Computed values

formula  symmetry  case  theory  result
Bi2Ca4O2Sr  Pmm2, orthorhombic  -  SevenNet-0 (machine-learned potential)  G_VRH 20.67 GPa; aggregate Young's modulus Y (VRH) 53.75 GPa; maximum phonon frequency at Γ (simulation cell) 362.6 cm⁻¹; enthalpy of mixing ΔH_mix from the P4/mmm end members Sr5Bi2O2 and Ca5Bi2O2 4.873 meV per atom; Poisson's ratio (Voigt–Reuss–Hill average) 0.300; polycrystalline longitudinal sound velocity 3.814 km/s
GaGeIn7P7  P1, triclinic  near configuration  DFT (r2SCAN)  pair interaction energy (negative = attractive) -0.433 eV
Al5NbTi4  Cm, monoclinic  Pb substituting for Al (PbAl) (next to 6 Al, 2 Nb and 4 Ti), 1-in-15 replacement  DFT (r2SCAN)  ΔE_sub 1.48 eV
TiMo3  P21/m  (010) surface, 8.8 Å film  DFT (LDA)  theoretical band gap 0.00 eV
Ag2W5(110) surface  C2/m, monoclinic  8.7 Å thick  DFT (r2SCAN)  work function φ 4.57 eV
Ge2Si5Sn5  P3m1, trigonal  neutral antisite Ge on the Sn sublattice (GeSn) (site 4 of 5), 36 atoms per supercell  DFT (r2SCAN)  mean density of states in a window of roughly ±0.4 eV centred on E_F 0.069 states/eV per atom
CuGe2Mg3Y3(10-10) surface  P-62m, hexagonal  18.6 Å thick  DFT (r2SCAN)  surface energy 1.29 J/m^2
Al3Ga2N5(100) surface  C2/m, monoclinic  9.8 Å thick  DFT (LDA)  EA 3.11 eV